RPBE//rev-vdW-DF2 gives the reaction 2 PtCl2(CO)2(g) + 4 Si2Cl6(g) → Pt2Si(s) + 7 SiCl4(g) + 4 CO(g) (remark: this method missed its lab check, putting depositions too far uphill) an electronic energy change of the reaction, ΔE of -2.85 eV, a reaction Gibbs energy at 200 °C with all gaseous species at partial pressures of 1 bar of -5.99 eV, a reaction Gibbs energy at 300 °C with all gaseous species at partial pressures of 1 bar of -6.57 eV and a reaction Gibbs energy at 400 °C with all gaseous species at partial pressures of 1 bar of -7.13 eV. r2SCAN+rVV10 predicts that the reaction O-AlMe2* → O-Al(CH2)* + CH4 (hydrogen transfer between ligands; following O-H* + AlMe3 → O-AlMe2* + CH4; the grafted Al is bonded to one O and one OH of the surface) on α-cristobalite SiO₂(101) with 4.9 single Si-OH groups per nm² (1.63 nm² simulation cell) has a q_B(reacting Al, TS) of 2.51 e and a q_B(reacting H, TS) of 0.14 e. DFT (r2SCAN) predicts that O_i in amorphous InGaZnO₄ (at a site where it rests at charge 0 as a peroxide ion, with O bonded to Zn at 1.97 Å, Zn at 2.02 Å, In at 2.52 Å, and O bonded to Ga at 1.92 Å, In at 2.23 Å) (remark: a learned potential made the glass; not checked against measurements, and a related check on crystals missed; one site in one model) has a (-2/0) defect level above the top of the valence band of 0.71 eV. r2SCAN+rVV10 gives (3-aminopropyl)triethoxysilane adsorbed on Ru(0001), with a quarter layer of O in hcp hollows (2×2) (coverage 0.57 per nm², intact) a net atoms-in-molecules (Bader) charge on the adsorbate of 0.20 e and a ΔWF on adsorption of -1.46 eV. ωB97X-D3(BJ) predicts that gaseous GeH2(C2H4) (name: (ethylene)dihydridogermanium) has a ZPE of 1.852 eV. ωB97X-D3(BJ) predicts that gaseous Ga(OH2)⁻ (triplet, in loosely held pieces, anion of: aquagallium) has an ω_1 (harmonic, 6 modes in ascending order) of 56 1/cm, an ω_2 (harmonic, 6 modes in ascending order) of 94 1/cm, an ω_3 (harmonic, 6 modes in ascending order) of 317 1/cm, an ω_4 (harmonic, 6 modes in ascending order) of 1641 1/cm, an ω_5 (harmonic, 6 modes in ascending order) of 3728 1/cm and an ω_6 (harmonic, 6 modes in ascending order) of 3768 1/cm. r2SCAN+rVV10 predicts that ZrO₂ with the monoclinic P21/c structure and 6.25% cationic substitution by Si (epitaxially strained to the (111) plane of the polar phase at +1% biaxial strain, in its own lowest-energy orientation, single Zr₃₀Si₂O₆₄ SQS) (remark: the monoclinic phase is strongly distorted) has a mean net Bader charge of Si of 3.29 e, a mean net Bader charge of Zr of 2.69 e and a mean net Bader charge of O of -1.37 e. B2GP-PLYP-D3(BJ)//ωB97X-D3(BJ) gives the gas-phase DEA reaction O₂CH + e⁻ → HCO + O⁻ (parent molecule: the neutral radical of the formato ligand) (remark: not checked against measurements) a 0 K thermochemical threshold energy of 2.67 eV. ωB97M-V//ωB97X-D3(BJ) predicts that gaseous IrH(CO)⁺ (cation of: carbonylhydridoiridium) has a ground-state multiplicity of 2. hybrid DFT (HSE06) gives vacant O site near the boundary between Al₂O₃ and Al₀.₂₅Ga₀.₇₅N(0001) (4.7 Å deep in a-Al₂O₃ on N-face Al₀.₂₅Ga₀.₇₅N (0001̄), interface 2, 3 Al neighbours) (remark: one site in one model; this method missed its lab check) a defect transition level (+1/0) above E_V of Al₀.₂₅Ga₀.₇₅N of 3.05 eV, a trap level (+1/0) below E_C of Al₀.₂₅Ga₀.₇₅N of 0.67 eV, a defect level (+1/0) above E_V of a-Al₂O₃ of 3.70 eV and a (+1/0) charge transition level below the CBM of amorphous Al₂O₃ of 1.74 eV. transition-state theory with Eckart tunneling on PBE0-D3(BJ)//ωB97X-D3(BJ) (ωB97X-V for some structures) predicts that the gas-phase reaction Ru(cymene) + Si(OH)4 → RuH(OSi(OH)3)(cymene) (second reactant: a molecular model of a silanol, in a model with no Si-H; surface modeled: silica; cymene: p-cymene) (remark: not checked against measurements; another of the model's groups binds in the highest saddle, which may lie too low; needs a change of spin, so may be far slower; overstated, as the saddle lies below the reactants) has a log₁₀ k_∞ at 100 °C (singlet PES, k_∞ in cm³ molec⁻¹ s⁻¹) of -13.2, a log₁₀ k_∞ at 200 °C (singlet PES, k_∞ in cm³ molec⁻¹ s⁻¹) of -14.0, a log₁₀ k_∞ at 300 °C (singlet PES, k_∞ in cm³ molec⁻¹ s⁻¹) of -14.6 and a log₁₀ k_∞ at 400 °C (singlet PES, k_∞ in cm³ molec⁻¹ s⁻¹) of -14.9. transition-state theory on rev-vdW-DF2//r2SCAN+rVV10 predicts that the reaction Ru(EtCp)2 → Ru(EtCp)* + EtCp* (Ru(EtCp)2 = bis(ethylcyclopentadienyl)ruthenium) at a full inhibitor layer of butylphosphonic acid (bound by BuPO3H2 → PC4H10O3* + ½ H2; 5.4 per nm²), less one molecule per cell, on bare Cu(111) (1.48 nm² cell, gas at 10 Pa) (remark: not checked against measurements; a surface atom is drawn up, over an unknown barrier; from a constrained structure, not a true saddle; the inhibitors move aside, over an unknown barrier; the reference layer relaxed to a lower form; with estimated vibrations) has a log10 of the surface reaction rate constant relative to the adsorbed state, k in s⁻¹, T = 250 °C of -22.8. PBEsol + harmonic transition-state theory on rescaled r2SCAN geometries and vibrations gives O interstitial migration in NbAl₃ (I4/mmm) (fastest direction, in the (001) plane, at 1 bar O₂, assuming a dilute solution and no compound formation) (remark: not checked against measurements; beyond the dilute limit, so only a formal value) a log10 P (permeability in atoms/m/s, T = 100 °C) of 31.2, a log10 P (permeability in atoms/m/s, T = 400 °C) of 25.2 and a log10 P (permeability in atoms/m/s, T = 800 °C) of 22.5. DD-PBE0 on HSE06 geometries predicts that C on Si's site next to N on Si's site in diamond cubic Si (Fd-3m) (charge 0, spin 1/2, about C3v symmetry, nucleus: Si with 1 C at 1.90 Å and 3 Si at 2.38 to 2.41 Å, 1.9 Å from the atom with the most spin, mean of 3 alike) (remark: sensitive to the k-mesh; rough, as it's sensitive to the k-mesh; the isotropic part lacks core polarization) has an A_iso(²⁹Si) of 22.3 MHz and an A_dip(²⁹Si) (A∥ = A_iso + 2A_dip) of 0.24 MHz. DFT (r2SCAN) predicts that a Zn atom (bonded to 4 O at 1.98 to 2.01 Å) in Ga-Zn-O in the amorphous phase (Ga:Zn at. ratio 1:2) (defect-free, melt-quenched sample 2) (remark: such values missed their lab check; a learned potential made the glass) has a C_Q (e²qQ/h) of ⁶⁷Zn of -15.3 MHz and an EFG asymmetry parameter η of 0.41. DFT (r2SCAN) gives an N dangling bond (backed by two Si) with S in place of the N near the interface of nitrided SiO2 on Si(001) (in the amorphous SiO₂, 2.0 Å away from interface 2) (remark: one site in one model; not checked against measurements) a passivation reaction energy (negative if exothermic) exchanging atoms with orthorhombic S8 and N2 molecules (Fermi level at mid-gap of Si) of -0.52 eV.